Simulation summary

Tb in contact with AlGaAs$_{2}$ (110) was studied in r²SCAN with HSE06 band edges (remark: this method failed a lab check: a barrier's change between two contacts on one III–V crystal; this method failed a lab check: a barrier's change between two nitrides or other such compounds on Si or Ge; 4f levels left out), where its φ$_{Bn}$ equals 0.66 eV and its φ$_{Bp}$ equals 1.08 eV. a FeCo (110) contact to BaGeF$_{6}$ (01-12) was studied in r²SCAN+rVV10 with HSE06 band edges (remark: this method failed a lab check: a barrier's change between two metals on one substrate), where its φ$_{Bn}$ equals 1.96 eV and its φ$_{Bp}$ equals 6.59 eV. Within r²SCAN+rVV10 with HSE06 band edges, a Pd$_{7}$Se$_{2}$ (001) contact to AgAlSe$_{2}$ (101) (remark: this method failed a lab check: a barrier's change between two metals on one substrate) is found to have a φ$_{Bn}$ of 1.17 eV and a φ$_{Bp}$ of 1.14 eV. Within r²SCAN with HSE06 band edges, Nb$_{3}$Au$_{2}$ in contact with AlAs (110) (remark: this method failed its lab check) is found to have a φ$_{Bn}$ of 1.00 eV and a φ$_{Bp}$ of 0.99 eV. amorphous Sc$_{0.8}$Ba$_{0.2}$O$_{1.4}$ on an InSb substrate was studied in r²SCAN with hybrid band edges (remark: a learned potential made the glass; this method failed its lab check), where its E$_{c}$(Sc$_{0.8}$Ba$_{0.2}$O$_{1.4}$) - E$_{c}$(InSb) equals 3.258 eV and its E$_{v}$(InSb) - E$_{v}$(Sc$_{0.8}$Ba$_{0.2}$O$_{1.4}$) equals 2.333 eV. Within r²SCAN with HSE06 band edges, Eu in contact with 4H-SiC (0001) (remark: this method failed its lab check) is found to have a φ$_{Bn}$ of 0.86 eV and a φ$_{Bp}$ of 2.27 eV. Within r²SCAN+rVV10 with HSE06 band edges, an Ir (110) contact to BaSb$_{2}$O$_{6}$ (10-11) (remark: this method failed a lab check: a barrier's change between two metals on one substrate) is found to have a φ$_{Bn}$ of 1.05 eV and a φ$_{Bp}$ of 3.81 eV. WC in contact with Ge (100) was studied in r²SCAN with HSE06 band edges (remark: this method failed its lab check), where its φ$_{Bn}$ equals 0.43 eV and its φ$_{Bp}$ equals 0.22 eV.